* Fe6PtPd (Fm-3m, No. 225), [001] axis strained uniaxially by +0.5%: MS2 magnetic moment 2.22 Bohr magnetons per atom
* ordered Cd0.25Mg0.75S0.625Te0.375 (P3m1, No. 156), (0001) plane strained biaxially by -0.5%: r2SCAN+rVV10 CBM effective mass 0.28 m_0
* ordered ReSe1.5Te0.5 (P3m1, No. 156): PET-OMat-S (machine-learned potential) (remark: doubtful: it includes the strain energy of another functional's geometry) ΔHf -0.03 eV atom⁻¹
* HfTi2PdNi3Sb4 (Pm): r²SCAN density 8.486 g/cm^3, ⟨dNN⟩ 2.575 Å, cell parameter a 6.716 Å, length of lattice vector b 4.127 Å, lattice parameter c 7.368 Å, conventional unit-cell parameter β 90.69 °
* TaPd6Al (P4/mmm, No. 123): LDA electronic density of states near the Fermi level (within about 0.2 eV) 0.125 states/eV per atom
* K2SnCl4I2 (I4/mmm), on the lattice of Rb2SnCl4I2: evGW0@r2SCAN calculated lowest direct bandgap 4.014 eV, median of the optical transition energies 10.65 eV
* Rb3ReH6 (Fm-3m, No. 225): r²SCAN magnetic moment 0.20 Bohr magnetons per atom
* ordered Cd0.5Zn0.5Se0.75Te0.25 (C2, No. 5): LDA calculated lowest direct bandgap 0.575 eV